Computed values

| Formula | Space group | Functional | E_form [eV per atom] |
|---|---|---|---|
| tetragonal Ni-Sn compound Ni9Sn | P4/mmm, tetragonal | PBEsol | -0.06 |
| orthorhombic bismuth aluminum oxide (BiAl3O6) | Pcca, orthorhombic | r2SCAN+rVV10 | -2.84 |
| triclinic CoAlCrBSe6 | P-1, triclinic | r2SCAN+rVV10 | -0.56 |
| monoclinic platinum carbide (Pt3C) | C2/m, monoclinic | r2SCAN | 0.06 |
| monoclinic zinc indium niobium nitride (Zn2In2NbN5) | P2_1, monoclinic | r2SCAN | -0.40 |
| orthorhombic cesium europium scandium fluoride (CsEuScF7) | Cmcm, orthorhombic | r2SCAN+rVV10 | -3.96 |
| orthorhombic Sr2Ta2O5(SO4)2 | Cmce, orthorhombic | r2SCAN | -2.62 |
| BaZrO2 | P4/mmm | r2SCAN | -2.91 |
| orthorhombic cesium cerium cadmium selenide (CsCeCdSe3) | Cmcm, orthorhombic | r2SCAN+rVV10 | -1.61 |
| Na6Mn2GaO3F7 | P3m1 | r2SCAN+U | -2.69 |
| TiSi2O5 | Immm | r2SCAN+U | -2.86 |
| hexagonal mercury nickel oxide (HgNiO2) | P6_3/mmc, hexagonal | r2SCAN+U | -0.84 |